Simulation summary

When neutral antisite Sb on the Te sublattice (SbTe) (site 3 of 9) in a sheet of Bi2Sb4Te9 (30-atom host supercell) is calculated with PBE+D3(BJ) (remark: doubtful: the moment doesn't fit the electron count, so bands are partly filled on this k-mesh), the net spin moment of the cell is 0.605 μB and the largest spin moment on one atom is 0.116 μB.
We ran DFT (LDA) on a P dopant on a S site (PS) (site 1 of 3) in monoclinic Ta2PdS6 (C2/m) (1 out of 18) and found that its density of states within about 0.4 eV of the Fermi level is 0.233 states/eV per atom.